First-principles data

formula; symmetry; method; total magnetic moment per atom [μB per atom]
wurtzite beryllium oxide; P6_3mc, hexagonal; r2SCAN; 0.00
Y2GeAs; Cmcm; r2SCAN+rVV10; 0.00
lithium barium bismuth oxide (LiBa4Bi3O11); Amm2, orthorhombic; r2SCAN+rVV10; 0.00
Chevrel-phase YMo6S8; -; r2SCAN; 0.00